First-principles data

## rhombohedral Cd₂ZnS₂Se (R3), I substituting for Se (next to 4 Cd), 1 in every 4 substituted
PET-MAD-S 1.6+D3(BJ) (machine-learned potential) results
substitution energy E_sub: 0.75 eV

## tetragonal SrMoO₄, Ce substituting for Mo, 1 in every 4 substituted
DFT-r2SCAN results
remark: doubtful: it includes the strain energy of another functional's geometry
substitution energy E_sub: 2.27 eV

## triclinic Hg₃As₂Cl₂ (P-1), S substituting for Cl, 1 in every 10 substituted
HSE06+D3(BJ) results
remark: doubtful
substitution energy E_sub: 1.27 eV

## Sc2C (P-3m1), Fe substituting for Sc, 1 in 18
DFT-PBEsol results
substitution energy E_sub: 1.39 eV

## La4Au3Ag (Pm), Zn substituting for Ag, 1 in 4
DFT-r2SCAN results
substitution energy E_sub: 0.05 eV

## monoclinic Hf₂SnSSe₅ (Cm), P substituting for Se (site 3 of 3), 1 in every 30 substituted
HSE06+D3(BJ) results
remark: doubtful: it includes the strain energy of another functional's geometry
substitution energy E_sub: 2.55 eV

## monoclinic ordered W₀.₅Mo₀.₅O₂ (C2/m), In substituting for Mo, 1 in every 6 substituted
DFT-r2SCAN results
substitution energy E_sub: 2.01 eV

## hcp Ru (P6₃/mmc), Hf substitutional, 1 in every 36 substituted
PET-MAD-S 1.6 (machine-learned potential) results
substitution energy E_sub: -0.68 eV

## PtS (P42/mmc), Mo substituting for Pt, 1 in 16
BEEF-vdW results
remark: doubtful
substitution energy E_sub: 2.27 eV

## monoclinic Ba₃Pd₇Ag₂ (C2/m), In substituting for Ag, 1 in every 6 substituted
PET-OMAD-S (machine-learned potential) results
substitution energy E_sub: -0.97 eV

## thortveitite-type In₂Si₂O₇, Hg substituting for In, 1 in every 6 substituted
GAM results
remark: doubtful: it includes the strain energy of another functional's geometry
substitution energy E_sub: 4.91 eV

## tetragonal HfCu₄Zn₄ (I4/mmm), Li substituting for Zn, 1 in every 12 substituted
DFT-PBEsol results
substitution energy E_sub: -0.11 eV

## orthorhombic ordered Mg₀.₇₅Cd₀.₂₅O (Cmmm), Hg substituting for Cd, 1 in every 4 substituted
DFT (LDA) results
substitution energy E_sub: 1.98 eV

## monoclinic Ga₆N₃As₂Sb (Cm), Fe substituting for Ga (site 4 of 6), 1 in every 18 substituted
DFT-PBEsol results
substitution energy E_sub: 0.66 eV

## NbSn₃S₈, Sb substituting for Nb in a sheet, 1 in every 4 substituted
DFT-r2SCAN results
substitution energy E_sub: 2.17 eV

## monoclinic MgCd₅S₄Te₂ (Cm), Zn substituting for Cd (site 3 of 5), 1 in every 15 substituted
DFT-r2SCAN results
substitution energy E_sub: -0.19 eV